Computed values

Calculations on NaLi<sub>2</sub>PaS<sub>4</sub> in P2/m with r²SCAN yield a calculated band-gap energy of 1.7 eV.
Calculations on Cs<sub>7</sub>O in P-6m2 with r²SCAN yield an O-site V<sub>zz</sub> of 0.77 ×10²¹ V/m², an asymmetry parameter of the electric field gradient at O of 0.83, a magnitude of the O quadrupole coupling constant of 0.478 MHz and a highest-frequency O NQR line of 0.130 MHz.
With r²SCAN, we obtain for ZrOsSi in Pnma a reflectance at 450 nm of 47 %, a reflectance at 550 nm of 48 %, a reflectance at 633 nm of 49 % and a reflectance at 650 nm of 49 %.
With r2SCAN+rVV10, we obtain for Cu2HgSe2SnTe2 in C2 a compression modulus of 57 GPa.
Calculations on RbCuHgCl4 in P21/m with r2SCAN+rVV10 yield a per-atom electron population of the occupied Cl(3p) states of 5.6 and a barycentre of the filled part of the Cl 3p band referenced to the valence band edge E<sub>v</sub> of -2.65 eV.
Calculations on La<sub>3</sub>Mg<sub>2</sub>Ga in Cmmm with r²SCAN yield a reflectance at 450 nm of 57 %, a reflectance at 550 nm of 60 %, a reflectance at 633 nm of 60 % and a reflectance at 650 nm of 60 %.
With r²SCAN, we obtain for Hf2Fe3Ga4 in Fmmm a magnitude of the Ga quadrupole coupling constant of 29.8 MHz and a highest-frequency Ga NQR line of 15.8 MHz.
With r²SCAN, we obtain for Ac3RuO8 in C2/m a minimum Ru–O interatomic distance of 1.78 Å and a minimum Ac–O interatomic distance of 2.41 Å.
Calculations on Sr<sub>4</sub>SbAt<sub>5</sub> in C2/m with r2SCAN+rVV10 yield a calculated direct band gap of 1.95 eV, a calculated E<sub>gap</sub> with SO coupling of 1.75 eV and a calculated minimum direct band gap with spin-orbit coupling of 1.81 eV.
Calculations on arsenopyrite-type RuSbS with r²SCAN yield a C11 of 274 GPa, a C12 of 75.3 GPa, a C13 of 72.9 GPa, a C22 of 315 GPa, a C23 of 60.9 GPa and a C33 of 280 GPa.
Calculations on Au<sub>5</sub>Al<sub>2</sub>Sn<sub>2</sub> in P-1 with r²SCAN yield an electronic density of states at the Fermi level N(E<sub>F</sub>) of 0.35 per eV per atom.
Calculations on CsAl(NH<sub>2</sub>)<sub>4</sub> in P4/n with r2SCAN + SOC yield an energy separation of the spin-split valence bands of 0.00 meV, an α (VB spin splitting) of 0.00 eV Å, a magnitude of the conduction-band spin splitting of 0.00 meV and a spin-splitting coefficient α for conduction electrons of 0.00 eV Å.
With r²SCAN, we obtain for Y<sub>3</sub>Mg<sub>3</sub>Zn<sub>2</sub>Al in P-62m an Y 4d projected DOS at the Fermi level (states/eV per Y atom) of 1.40, a Zn 3d projected DOS at the Fermi level (states/eV per Zn atom) of 0.013 and an Al 3p projected DOS at the Fermi level (states/eV per Al atom) of 0.35.
Calculations on Ir6Ga3Sn2B2 in P-62m with r²SCAN yield a density of states at the Fermi level with spin-orbit coupling of 0.26 per eV per atom.
Calculations on PaTc2Ga in P4/mmm with r²SCAN yield an electronic density of states at the Fermi level N(E<sub>F</sub>) of 0.95 per eV per atom.
With r2SCAN+rVV10, we obtain for La4Cu3Sb8 in I-42m a wavelength of the dip in reflectivity of 660 nm and a reflectance R(λ<sub>dip</sub>) of 41 %.